DFT results

Ag3CuIn4Te8 (P-4) / rMS-RPBEl / theoretical widest gap near the Fermi level: 0.214 eV / theoretical gap between filled and empty levels: 0.214 eV